DFT-PBEsol gives a (100)-oriented slab of RbCaSb (thickness ≈ 11 Å, Mg substituted for the outermost Ca) a valence band maximum below the vacuum level of 3.7 eV. DFT-r2SCAN gives the (110) face of orthorhombic gallium tantalate (GaTaO4) (space group Pnc2, orthorhombic) (film 8.5 angstroms in thickness) a valence band maximum below the vacuum level of 8.7 eV. MS-B86bl predicts that a (010)-oriented slab of chromic oxide (Cr2O3) (thickness ≈ 8 Å, Al substituted for the outermost Cr) has a valence band maximum below the vacuum level of 4.7 eV. N12 gives the (10-11) face of trigonal SrAg2Te2 (space group P-3m1, trigonal) (film 3.5 angstroms in thickness) a valence band maximum below the vacuum level of 4.0 eV. r2SCAN+rVV10 predicts that a two-dimensional crystal of W2SnS4Se2 (remark: doubtful) has a valence band maximum below the vacuum level of 5.8 eV. HSE06+D3 gives a two-dimensional crystal of monoclinic Sn2TeSe6 (space group C2/m, monoclinic) (1-layer slab) a valence band maximum below the vacuum level of 5.9 eV. r2SCAN+D4 predicts that the (100) face of tetragonal CsLiMgS2 (space group I-4m2, tetragonal) (film 8.3 angstroms in thickness) has a valence band maximum below the vacuum level of 5.3 eV. HSE03 gives the (100) face of orthorhombic RbBa2TaO5 (space group Immm, orthorhombic) (film 4.0 angstroms in thickness) a valence band maximum below the vacuum level of 4.3 eV.